a-Si3N4 surface bearing 4.3 NH2 groups and 4.3 NH groups per nm², reaction Mo(NtBu)2(NMe2)2 → MoC12H30N4* (in which the surface's N-Si bond parts; Mo(NtBu)2(NMe2)2 = bis(tert-butylimido)bis(dimethylamido)molybdenum), supercell area 2.33 nm², p_gas = 10 Pa; transition-state theory on HSE06-D3(BJ)//r2SCAN+rVV10 (remark: r2SCAN+rVV10 missed its lab check on sticking probabilities; its edge-sharing tetrahedra may be unusually reactive; one patch of a glass that a learned potential made; the slab has a lower form; with estimated vibrations); log10 k_fwd (k_fwd in s⁻¹, adsorbed reactant) at 250 °C: -2.7
amorphous SiO2 with 4.1 OH per nm², reaction O-[C6H15Si]* + HfCl4 → O-HfCl3* + [C6H15Si]Cl at a full inhibitor layer of butyl(dimethylamino)dimethylsilane (bound by SiMe2(nBu)(NMe2) + H* → SiC6H15* + C2H7N; 2.1 per nm²), less one molecule per cell,, 1.45 nm² cell, gas at 10 Pa; transition-state theory on ωB97M-V//r2SCAN+rVV10 (remark: not checked against measurements; one patch of a glass that a learned potential made; the slab has a lower form; with estimated vibrations); log10 k_fwd (k_fwd in s⁻¹, adsorbed reactant) at 250 °C: -1.3
a-Al2O3 slab with 7.2 surface OH per nm², reaction C3H9Si* + H2 → C3H10Si + H* at a full inhibitor layer of (dimethylamino)trimethylsilane (bound by SiMe3(NMe2) + H* → SiC3H9* + C2H7N; 2.7 per nm²), supercell area 1.11 nm², p_gas = 10 Pa; transition-state theory on HSE06-D3(BJ)//r2SCAN+rVV10 (remark: r2SCAN+rVV10 missed its lab check on layers' densities and losses; one patch of a glass that a learned potential made; the slab has a lower form; with estimated vibrations); log10 k_fwd (k_fwd in s⁻¹, adsorbed reactant) at 250 °C: -12.7